DFT results

Compound & Space group & Case & expt. & Functional & Result \\
\hline
MgSrNF & R3m, no. 160 & - & - & DD-r2SCANH & theoretical minimum direct energy gap 3.362 eV \\
ordered GeSe₀.₅Te₀.₅ & R3m, no. 160 & biaxial ε_∥ = +2%, (0001) plane & - & LDA (VWN) & theoretical minimum direct energy gap 0.964 eV \\
zinc-blende MgSe & - & biaxial ε_∥ = +2.25%, (111) plane & unstrained MgSe (zinc blende, F-43m): band gap = 4.05 eV (300 K) & QSGW & theoretical minimum direct energy gap 4.688 eV \\
Sr2AuP & R-3m & - & - & M06-SX & theoretical minimum direct energy gap 1.070 eV; hole effective mass (harmonic mean over directions) 0.689 mₑ \\